According to r2SCAN+rVV10 with HSE06 band edges, GdAlO3(001) covered by Sr2GeSe4(100) (remark: 4f levels left out) has a valence offset (film less substrate) of 1.73 eV and a conduction offset (film less substrate) of -2.47 eV.
At the r2SCAN+rVV10 with HSE06 band edges level, P3121 AlAsO4(01-12) on P3221 SiO2(10-11), fit 2 shows a valence offset (film less substrate) of -0.535 eV and a conduction offset (film less substrate) of -2.17 eV.
According to r2SCAN+rVV10 with HSE06 band edges, CsS(011) covered by RuAl2(111) has a valence offset (film less substrate) of 0.818 eV and a conduction offset (film less substrate) of -1.29 eV.
At the r2SCAN+rVV10 with HSE06 band edges level, tetragonal BaTiO3(110) covered by HgF2(110) shows a valence offset (film less substrate) of -1.93 eV and a conduction offset (film less substrate) of -2.73 eV.
At the r2SCAN+rVV10 with HSE06 band edges level, hexagonal CdS(10-10) covered by InGaSb2(100) [zincblende (110)] shows a valence offset (film less substrate) of 1.91 eV and a conduction offset (film less substrate) of -0.164 eV.
At the r2SCAN+rVV10 with HSE06 band edges level, C2/c Y2SiO5(11-1) on R-3c Al2O3(0001) shows a valence offset (film less substrate) of 0.0190 eV and a conduction offset (film less substrate) of -1.62 eV.
At the r2SCAN+rVV10 with HSE06 band edges level, PtS(110) covered by SnS2(0001) shows a valence offset (film less substrate) of -1.80 eV and a conduction offset (film less substrate) of -1.09 eV.
According to r2SCAN+rVV10 with HSE06 band edges, MoSe2(0001) covered by tetragonal PbTiO3(100) has a valence offset (film less substrate) of -0.611 eV and a conduction offset (film less substrate) of 0.846 eV.
At the r2SCAN+rVV10 with HSE06 band edges level, Cm InGa3N4(010) [wurtzite (11-20)] on Fd-3m Si(100) shows a valence offset (film less substrate) of -1.77 eV and a conduction offset (film less substrate) of -0.700 eV.
At the r2SCAN+rVV10 with HSE06 band edges level, Fd-3m Lu2Ti2O7(100) on Fm-3m RbI(100) shows a valence offset (film less substrate) of -0.448 eV and a conduction offset (film less substrate) of -0.782 eV.
According to r2SCAN+rVV10 with HSE06 band edges, rhombohedral Al2O3(01-12) covered by CdCN2(01-12), lattice match 2 has a valence offset (film less substrate) of 1.30 eV and a conduction offset (film less substrate) of -3.30 eV.
According to r2SCAN+rVV10 with HSE06 band edges, AlInP2(100) [zincblende (110)] covered by ZrGeTe4(010), lattice match 3 has a valence offset (film less substrate) of 1.16 eV and a conduction offset (film less substrate) of -0.393 eV.
At the r2SCAN+rVV10 with HSE06 band edges level, Rb2Te(111) covered by V2O5(001) shows a valence offset (film less substrate) of -2.34 eV and a conduction offset (film less substrate) of -2.02 eV.
According to r2SCAN+rVV10 with HSE06 band edges, Ca2Ge(011) covered by Sc2S3(001) has a valence offset (film less substrate) of -1.30 eV and a conduction offset (film less substrate) of -0.0618 eV.
At the r2SCAN+rVV10 with HSE06 band edges level, Ca3SnO(110) covered by InAs(110) shows a valence offset (film less substrate) of -0.938 eV and a conduction offset (film less substrate) of -0.888 eV.
According to r2SCAN+rVV10 with HSE06 band edges, Na2Te(110) covered by CuAlTe2(110), lattice match 2 has a valence offset (film less substrate) of 0.857 eV and a conduction offset (film less substrate) of 0.248 eV.
At the r2SCAN+rVV10 with HSE06 band edges level, CuInSe2(110) covered by NaHoS2(10-14) (remark: 4f levels left out) shows a valence offset (film less substrate) of -1.39 eV and a conduction offset (film less substrate) of 0.974 eV.
According to r2SCAN+rVV10 with HSE06 band edges, F-43m BAs(110) on F-43m GaAs(110) has a valence offset (film less substrate) of 0.174 eV and a conduction offset (film less substrate) of 0.623 eV.
At the r2SCAN+rVV10 with HSE06 band edges level, SnO2(110) covered by LuN(100) shows a valence offset (film less substrate) of 3.42 eV and a conduction offset (film less substrate) of 1.63 eV.
At the r2SCAN+rVV10 with HSE06 band edges level, SrP(10-10) covered by SrMg2Sb2(0001) shows a valence offset (film less substrate) of -0.0266 eV and a conduction offset (film less substrate) of 0.132 eV.
At the r2SCAN+rVV10 with HSE06 band edges level, tetragonal BaTiO3(100) covered by MgSe(100) shows a valence offset (film less substrate) of 2.20 eV and a conduction offset (film less substrate) of 1.45 eV.
At the r2SCAN+rVV10 with HSE06 band edges level, Fm-3m SrO(100) on P-3m1 La2O3(01-11) shows a valence offset (film less substrate) of 0.280 eV and a conduction offset (film less substrate) of -0.219 eV.
At the r2SCAN+rVV10 with HSE06 band edges level, AgGaS2(103) covered by RbAgO(100) shows a valence offset (film less substrate) of 0.183 eV and a conduction offset (film less substrate) of 0.792 eV.
According to r2SCAN+rVV10 with HSE06 band edges, R-3m KBiS2(10-14) on F-43m LiZnP(110) has a valence offset (film less substrate) of -1.61 eV and a conduction offset (film less substrate) of -1.77 eV.